In6WO12 [R-3], +1.5% biaxial strain in the (0001) plane
functional: B3LYP
computed smallest valence-to-conduction band gap at the same k-point: 3.984 eV

La4S2TeSeH4 [C2/m, monoclinic], +1.5% biaxial strain in (010), no Poisson relaxation
functional: HSE06
computed smallest valence-to-conduction band gap at the same k-point: 2.834 eV

BaAl2Te4 [I422, tetragonal]
functional: DD-RSH-CAM
computed smallest valence-to-conduction band gap at the same k-point: 2.675 eV

ordered In0.75Ga0.25P0.75As0.25 [Amm2, orthorhombic]
functional: r²SCANh
computed smallest valence-to-conduction band gap at the same k-point: 1.332 eV

TiSnPtS6 [R3, rhombohedral], P = 6 GPa
functional: r²SCAN0
computed smallest valence-to-conduction band gap at the same k-point: 2.022 eV

CsK2ScP2O8 [P-3m1], -2.4% uniaxial strain along [11-20]
functional: PBEsol
computed smallest valence-to-conduction band gap at the same k-point: 4.476 eV

Sc2O3 [P63/mmc, hexagonal], same cell size and shape as In2O3
functional: DD-PBE0
computed smallest valence-to-conduction band gap at the same k-point: 5.330 eV
experiment: unstrained Sc2O3 (Ia-3): band gap = 5.9 eV (single crystal)

Ga2Al4P3N3 [P3m1, trigonal]
functional: HISS
computed smallest valence-to-conduction band gap at the same k-point: 0.765 eV

BeCu2SnSeS3 [P1, triclinic], P = 5 GPa
functional: r²SCAN0
computed smallest valence-to-conduction band gap at the same k-point: 2.752 eV

Ca3SnS4 [P4/mmm]
functional: PBEsol
computed smallest valence-to-conduction band gap at the same k-point: 0.275 eV

La2SeF2Cl2 [R-3m, rhombohedral]
functional: rVV10
computed smallest valence-to-conduction band gap at the same k-point: 2.482 eV

ScInN2 [R3m]
functional: r²SCANh
computed smallest valence-to-conduction band gap at the same k-point: 2.283 eV